Computed values

Within GGA-PBEsol, an AgAl₄Cu₂(10-11) slab (R-3m) (film thickness 12.0 Å) is found to have a work function φ of 4.3 eV. Within SevenNet-0 (machine-learned potential), Co₃FeNi₂ (P3m1) is found to have a lowest zone-centre optic mode frequency (negative when imaginary) of 52.43 1/cm. Within GGA-PBEsol, Ag₃Al₄Zn₄ (P-1) (remark: without LO-TO splitting) is found to have a top zone-centre optical mode of 302 1/cm. Within HSE12s+SOC, Mo₄NbW (Cmm2) is found to have a calculated bandgap energy of 0.0 eV. The (100) surface of Zr5TiC6 (C2/m) (13.8 Å film) was studied in r²SCAN, where its nearest-neighbor distance averaged over all atoms equals 2.259 Å, its film thickness measured between the outermost atomic centers equals 11.59 Å and its minimum interatomic distance equals 2.210 Å. Within HSE06, Cu₅Sn (R32) is found to have a D(E) averaged from about 0.4 eV below to about 0.4 eV above EF of 0.227 states/eV per atom. a cubic magnesium dioxide(110) slab (film thickness 5.1 Å) was studied in HSE06, where its specific surface energy equals 1.9 J m⁻². Hf3ZrIn4N8 (I4mm) was studied in BEEF-vdW, where its D(E) averaged from about 0.4 eV below to about 0.4 eV above EF equals 0.186 states/eV per atom. AlGa₃InP₅ (Cm) was studied in MS-B86bl (remark: doubtful), where its conduction-band effective mass equals 0.39 mₑ. a Co₂SnZr₂(100) slab (Cmmm) (film thickness 7.8 Å) was studied in r2SCAN+rVV10, where its work function φ equals 4.0 eV. Within MACE-MPA-0 (machine-learned potential), a neutral lanthanum-on-calcium antisite in Ag₄BaCa₂La (R-3m) (supercell size: 32 atoms, reference: pure elements) is found to have a defect formation enthalpy ΔHf of 0.3 eV. Within r²SCAN, ordered CdS₀.₇₅Te₀.₂₅ (Cm) is found to have a 50th-percentile optical transition energy of 5.418 eV. The neutral titanium vacancy (site 4 of 4) in Al₅CuTi₄ (P3m1) (40-atom supercell) was studied in vdW-DF2, where its D(E) averaged from about 0.4 eV below to about 0.4 eV above EF equals 0.797 states/eV per atom. Within HSEsol, a (100) film of RbCaSb (about 11 Å thick, with Ba for the outermost Ca) is found to have an electron affinity (EA) of 1.5 eV. N substituting for O (next to 2 Cd, 1 Ga and 1 In) in CdInGaO4 (Cm) (1 in 16) was studied in SevenNet-l3i5 (machine-learned potential), where its substitution energy E_sub equals 4.2 eV. Within HSE06, Cs4Au2AsP (Amm2) is found to have a density of 5.841 g/cc, a nearest-neighbor distance averaged over all atoms of 3.055 Å, a unit cell dimension a of 6.814 Å, a lattice parameter b of 11.07 Å, a lattice parameter c of 7.778 Å and an As–neighbour distance averaged over the 2 closest atoms of 2.512 Å.